DFT results

With DD-PBE0 on HSE06 geometries, we obtain for a Ta–Cl defect pair (TaZr–ClO) in m-zirconium oxide (charge +1, spin 1/2, on the O site with 3 Zr at a mean 2.09 Å, about C1 symmetry, nucleus: O with 1 Ta at 2.03 Å and 3 Zr at 2.17 to 2.30 Å, 2.03 Å from the atom with the most spin) a ¹⁷O isotropic hyperfine coupling constant of -0.81 MHz, a ¹⁷O dipolar hyperfine coupling T (A∥ = a_iso + 2T) of -8.61 MHz, an e²qQ/h for ¹⁷O of -1.00 MHz and a site spin magnetisation (Voronoi-cell integration) of 0.068 electrons.
Calculations on a N–Al defect pair (NO–AlHf) in polar orthorhombic hafnium dioxide [Pca21, no. 29] (charge -1, spin 1/2, on the O site with 3 Hf at a mean 2.10 Å, about C1 symmetry, nucleus: O with 1 Al at 1.99 Å and 2 Hf at 2.01 to 2.12 Å, 2.63 Å from the atom with the most spin) with PBEsol on HSE06 geometries (remark: the electron may be partly the host's own) yield a ¹⁷O isotropic hyperfine coupling constant of -6.21 MHz, a ¹⁷O dipolar hyperfine coupling T (A∥ = a_iso + 2T) of -5.76 MHz and a site spin magnetisation (Voronoi-cell integration) of 0.035 electrons.
With r2SCAN on HSE06 geometries, we obtain for Au on Al's site in alpha-Al2O3 [R-3c] (charge -1, spin 1/2, about C1 symmetry, nucleus: O with 3 Al at 1.80 to 1.94 Å and 1 Au at 2.05 Å, 2.05 Å from the atom with the most spin) (remark: in a test radical the isotropic part was over 25% off the all-electron value) a ¹⁷O isotropic hyperfine coupling constant of -52.1 MHz and a ¹⁷O dipolar hyperfine coupling T (A∥ = a_iso + 2T) of -21.6 MHz.
Calculations on an Y dopant on a Ge site (YGe) in quartz-type germanium oxide (charge +2, spin 3/2, about C1 symmetry, nucleus: O with 1 Ge at 1.79 Å, with the most spin) with DD-PBE0 on HSE06 geometries (remark: a lower, rearranged state exists; a state with opposed spins is lower; the ground state is unsure) yield a ¹⁷O isotropic hyperfine coupling constant of -16.3 MHz, a ¹⁷O dipolar hyperfine coupling T (A∥ = a_iso + 2T) of -45.7 MHz, an e²qQ/h for ¹⁷O of -14.9 MHz and a site spin magnetisation (Voronoi-cell integration) of 0.997 electrons.
Calculations on a Ta–Sr defect pair (TaHf–SrHf) in ordered Hf0.5Zr0.5O2 [Pc, no. 7] (polar orthorhombic phase, Hf and Zr in alternate (001) planes, charge -2, spin 1/2, about C1 symmetry, nucleus: O with 1 Ta at 2.13 Å, 2 Zr at 2.17 to 2.20 Å and 1 Hf at 2.24 Å, 2.13 Å from the atom with the most spin) with hybrid DFT (HSE06) yield a ¹⁷O isotropic hyperfine coupling constant of 0.99 MHz, a ¹⁷O dipolar hyperfine coupling T (A∥ = a_iso + 2T) of -3.81 MHz, an e²qQ/h for ¹⁷O of 0.91 MHz, a quadrupolar asymmetry parameter ηQ of 0.54, a site spin magnetisation (Voronoi-cell integration) of 0.041 electrons and a p-orbital spin population in the atom's PAW sphere of 0.008 electrons.
Calculations on a Bi dopant on a Ga site (BiGa) in β-gallia [C2/m, no. 12] (charge +1, spin 1/2, on the Ga site with 6 O at a mean 2.00 Å, about Cs symmetry, nucleus: O with 3 Ga at 1.89 to 2.12 Å and 1 Bi at 2.25 Å, 2.25 Å from the atom with the most spin, mean of 2 alike) with PBEsol on HSE06 geometries yield a ¹⁷O isotropic hyperfine coupling constant of -40.9 MHz, a ¹⁷O dipolar hyperfine coupling T (A∥ = a_iso + 2T) of -13.7 MHz, an e²qQ/h for ¹⁷O of -1.96 MHz and a site spin magnetisation (Voronoi-cell integration) of 0.086 electrons.
With hybrid DFT (HSE06), we obtain for a H–P defect pair (H_i–P_Si) in hafnium orthosilicate (HfSiO4) [I41/amd, no. 141] (charge -1, spin 1/2, about C1 symmetry, nucleus: O with 1 P at 1.73 Å and 2 Hf at 2.09 to 2.12 Å, 1.73 Å from the atom with the most spin) (remark: this charge is never the stable one) a ¹⁷O isotropic hyperfine coupling constant of -74.6 MHz, a ¹⁷O dipolar hyperfine coupling T (A∥ = a_iso + 2T) of -13.1 MHz, a site spin magnetisation (Voronoi-cell integration) of 0.090 electrons, a s contribution to the site's PAW-sphere spin magnetisation of 0.008 electrons and a p-orbital spin population in the atom's PAW sphere of 0.059 electrons.